Calculated properties

| Compound | Case | Functional | Remark | Result |
|---|---|---|---|---|
| a-SiO₂ (4.1 OH/nm²) | reaction MoF6 → MoF5* + F* at a full inhibitor layer of trimethoxy(propyl)silane (bound by Si(nPr)(OMe)3 + H* → SiC5H13O2* + CH4O; 2.8 per nm²), 1.45 nm² supercell | rev-vdW-DF2//r2SCAN+rVV10 | not checked against measurements; includes a rearrangement of the surface; one patch of a glass that a learned potential made; the slab has a lower form | reaction energy (from the separated reactants to the adsorbed products) 0.37 eV |
| perovskite SrTiO3 with 1 Y for Ti and 1 F for O in 8 formula units | lowest arrangement found, stress-free, space group P1, pseudocubic axes a ≤ b ≤ c | GGA-PBEsol | not checked against measurements | lattice constant a 3.938 Å; lattice constant b 3.942 Å; lattice constant c 3.964 Å; volume per formula unit 61.54 Å³; mean bond angle at the anions that join octahedra 163.1 degrees; largest deviation of a cell angle from 90° 0.2 degrees |
| vapor-phase elimination of atomic H from Ru(O)H₂ to give Ru(O)H | - | CCSD(T)//ωB97X-D3(BJ) | not checked against measurements; some of this molecule's thresholds have a large triples correction | bond dissociation energy at 0 K 2.78 eV |
| a-Ta₂O₅ (4.7 OH/nm²) | reaction O-H* + HfCpCl3 → O-HfCl3* + CpH (HfCpCl3 = trichloro(cyclopentadienyl)hafnium), 1.27 nm² supercell, gas pressure 10 Pa | transition-state theory on ωB97M-V//r2SCAN+rVV10 | r2SCAN+rVV10 missed its lab check on sticking probabilities; includes a surface proton's move; one patch of a glass that a learned potential made; other bonds change too; the slab has a lower form; with estimated vibrations | log10 of the rate constant of the reaction from the adsorbed state in s⁻¹ (250 °C) -1.5 |